low-density amorphous InGaZnO4 (4.75 g/cm³), O atom (bonded to 2 In and 1 Ga; 3.06 Å from the defect) at interstitial H (charge -1; as a hydroxyl; nearest metals Zn at 2.4 Å, In at 2.5 Å, Zn at 2.5 Å, Zn at 2.9 Å and Ga at 3.1 Å); DFT-r2SCAN (remark: such values missed their lab check; a learned potential made the glass; metals trap two of the electrons, and in HSE06 such forms are almost never as stable as charge +1); quadrupole coupling C_Q of ¹⁷O 5.00 MHz; field-gradient asymmetry η 0.38